Formula, Symmetry, Functional, Polycrystalline transverse sound velocity [km s⁻¹], Debye characteristic temperature from elastic data [K]
Ti3Co2PtGe3, R32, PET-OMat-S (machine-learned potential), 2.804, 384.2
Co5NiPt3, P31m, EAM (force field), 2.029, 294.5
Cs2RbKH4, P4/mmm, HSE06, 1.696, 180.6
Ce2Co2Si3Ge3, C2, SevenNet-l3i5 (machine-learned potential), 2.422, 315.2
Ti6Nb4CoPd, I4/mmm, MACE-MPA-0 (machine-learned potential), 1.697, 225.3
Li2TaNbO6, R3, PBEsol, 3.616, 544.8
ZnSiSb2, Pna2_1, PBEsol, 2.481, 273.7
ScMoN3, Pmc21, PBEsol, 3.547, 522.6